crystal  system  theory  remark  decadic logarithm of the barrier-crossing rate constant in s⁻¹ from the adsorbed state at 25 °C  decadic logarithm of the barrier-crossing rate constant in s⁻¹ from the adsorbed state at 250 °C  decadic logarithm of the barrier-crossing rate constant in s⁻¹ from the adsorbed state at 600 °C
Si(100)-2×1 with the dangling bond of every dimer atom saturated by one H  etch step (*O)2(*SiH)SiF + HF(g) + H2O(g) → (*O)(*SiH)SiF2 + *OH + H2O(g) (HF breaking the Si-O back bond, with H2O as the proton's relay; O inserted in two of its back bonds), A_cell = 1.18 nm²  transition-state theory on HSE06-D3(BJ)//r2SCAN+rVV10 with a CCSD(T) cluster correction  r2SCAN+rVV10 missed its lab check on barriers  -3.0  3.1  6.4